{"formula": "HfO2 (Pca2₁)", "case": "ε_biax = -2%, (011) film, monodomain, axes: 1 long, 3 along P (P = 0 in fluorite)", "xc": "DFT-LDA", "remark": "not checked against measurements", "piezoelectric tensor element e33 [C/m²]": -1.59, "piezoelectric tensor element e31 [C/m²]": -0.84, "piezoelectric tensor element e32 [C/m²]": -1.23, "piezoelectric tensor element e15 [C/m²]": 0.00, "piezoelectric tensor element e24 [C/m²]": 0.86}
{"formula": "gas-phase reaction Ni(CO)3(PF3) → Ni(CO)3 + PF3", "xc": "a collision-limit estimate on ωB97M-V//PBE0-D3(BJ)", "remark": "not checked against measurements", "log10 of an upper bound on the high-pressure rate constant in s⁻¹ at 200 °C": 7.2, "log10 of an upper bound on the high-pressure rate constant in s⁻¹ at 300 °C": 9.2, "log10 of an upper bound on the high-pressure rate constant in s⁻¹ at 400 °C": 10.6}
{"formula": "the gas-phase dissociation GaCl2I → GaClI + Cl", "xc": "B2GP-PLYP-D3(BJ)//ωB97X-D3(BJ)", "remark": "not checked against measurements", "bond dissociation energy at 0 K [eV]": 4.01}
{"formula": "Cu(Me-amd) adsorbed on Al-terminated θ-CuAl2(001)", "case": "Me-amd: N,N'-dimethylacetamidinate", "xc": "r²SCAN+rVV10//rev-vdW-DF2", "remark": "the same calculation in rev-vdW-DF2 missed its lab check; some starts fell apart, so it may be short-lived", "ΔE_ads (negative for stable adsorption) [eV]": -4.83, "ΔE_form (ref. Cu(s), CH4(g), NH3(g), H2(g)) [eV]": 3.68}
{"formula": "Ru", "sg": "P63/mmc", "case": "P on Ru's site at the top of the slip by 1/3[1-100] on (0001)", "xc": "PBEsol on r²SCAN geometries", "remark": "not checked against measurements", "E_seg at the site nearest the fault plane, negative for binding [eV]": -0.654}
{"formula": "amorphous In-Ga-Zn oxide (In:Ga:Zn = 10:1:1)", "case": "O atom (of a hydroxyl; neighbours In at 2.10 Å (which has 6 O), In at 2.20 Å (6 O), In at 2.27 Å (6 O); H at 1.037 Å; 1.04 Å from the defect) at interstitial H (charge +1; as a hydroxyl; nearest metals In at 2.5 Å, In at 2.6 Å, In at 2.8 Å, In at 2.9 Å and In at 2.9 Å)", "xc": "LAK with a full core hole on r²SCAN geometries", "remark": "such values missed their lab check; a learned potential made the glass; the structure isn't a minimum in HSE06; includes a lasting rearrangement of the glass", "O K-edge onset energy relative to that of the same atom in the defect-free cell [eV]": 1.19, "O K-edge XAS spectral centroid relative to that of the same atom in the absence of the defect [eV]": 0.86}
{"formula": "silanol-terminated SiO2(101) in the α-cristobalite structure, αOH = 4.9 OH/nm² (single silanols only)", "case": "reaction O-Hf(NEtMe)3* + glycol → O-Hf(NEtMe)2(OCH2CH2OH)* + HNEtMe (co-reactant's ligand exchange; following O-H* + Hf(NEtMe)4 → O-Hf(NEtMe)3* + HNEtMe; the grafted Hf is bonded to one O and one OH of the surface), 1.63 nm² surface cell", "xc": "r²SCAN+rVV10", "product-state bond length of the newly formed Hf–O bond [Å]": 1.96}
{"formula": "rutile SnO2", "case": "H(i), N_defect = 1e20 cm^-3, charge state +1, free-carrier scattering omitted", "xc": "HSE06 (partly with r²SCAN force constants) + T-matrix and Boltzmann transport", "remark": "the same calculation in r2SCAN missed its lab check on dopants that give free carriers; the defect's scattering is probably a little low", "average rate of phonon scattering by defects at 1.5 THz from bond-stiffness changes alone [ns⁻¹]": 0.25, "average rate of phonon scattering by defects at 2 THz from bond-stiffness changes alone [ns⁻¹]": 1.0, "average rate of phonon scattering by defects at 3 THz from bond-stiffness changes alone [ns⁻¹]": 11, "average rate of phonon scattering by defects at 4 THz from bond-stiffness changes alone [ns⁻¹]": 21, "average rate of phonon scattering by defects at 6 THz from bond-stiffness changes alone [ns⁻¹]": 28, "average rate of phonon scattering by defects at 8 THz from bond-stiffness changes alone [ns⁻¹]": 41}